Computed values

formula; case; functional; remark; coverage-averaged reaction energy, 0 → this coverage [eV]; mean differential reaction energy over the coverage step from 5.2 per nm² to this coverage [eV]
OH-bearing a-InGaZnO₄ + 6.9 HF(ads)/nm² in a rearranged geometry; reaction HF(g) → HF(surface, split or whole), periodic surface cell, 1.16 nm² in area; HSE06//r2SCAN+rVV10; "not checked against measurements; a rebuilt layer, which a real surface needn't reach; one patch of a glass that a learned potential made"; -1.03; -0.93